Simulation summary

* titanium substituting for tungsten next to one hydrogen adatom in free-standing monolayer 2H-WS₂: HSE (remark: the same atoms are lower as another defect; a lower bound, as the guest's own compounds aren't counted; not checked against measurements) energy to form the neutral defect at the W-rich limit, taking Ti from its hcp phase and H from gaseous H₂ -0.04 eV, energy to form the neutral defect at the S-rich limit, taking Ti from its hcp phase and H from gaseous H₂ -2.78 eV
* gaseous ZnEt2(NCMe), name: (acetonitrile)diethylzinc: r2SCAN-D4//ωB97X-D3(BJ) (remark: not checked against measurements; the ion is at best metastable; a dipole-bound anion wouldn't show in this basis) adiabatic electron affinity Eea 0.18 eV
* (10-19)[1-210] STGB in hcp Ru: GGA-PBEsol (remark: the same calculation in r2SCAN missed its lab check) γGB 1.923 J m⁻²
* reaction Sc(Cp)* → Sc(cyclo[CCHCHCHCH])* + H* on Al/Sc-terminated Al3Sc(111) precovered with 13.8 Al per nm², slab area 1.16 × 10⁻¹⁴ cm² per cell: r2SCAN+rVV10//rev-vdW-DF2 (remark: the same calculation in rev-vdW-DF2 missed its lab check on clean surfaces' barriers; the surface itself rearranges) reverse activation barrier from the separately adsorbed products 1.16 eV
* isolated neutral H–C diatomic system, energies in the center-of-mass system, collision at zero impact parameter, lowest state found: scalar-relativistic PBE0 (remark: not checked against measurements) r_min(E = 1000 eV) 0.0628 angstrom
* H⁻ formation from gaseous Nb(O)H₂ by electron-induced ion-pair dissociation, leaving Nb(O)H⁺: B2GP-PLYP-D3(BJ)//ωB97X-D3(BJ) (remark: not checked against measurements) thermodynamic threshold energy at 0 K 9.85 eV
* fragmentation of an isolated P(SiH₃)₃ molecule into P(SiH₃)₂⁻ and SiH₃ upon electron attachment: PBE0-D3(BJ)//ωB97X-D3(BJ) (remark: not checked against measurements) thermodynamic threshold energy at 0 K 0.81 eV
* IrAl (Pm-3m), point defect Fᵢ: GGA-PBEsol (remark: not checked against measurements; may not be converged with the cell's size) formation energy relative to the most stable F site in the extreme Ir-rich limit, where a native defect has zero formation energy 3.27 eV, formation energy relative to the most stable F site in the extreme Al-rich limit, where a native defect has zero formation energy 3.44 eV, relative formation energy of F (most stable site = 0) at chemical potentials midway between the two limits 3.36 eV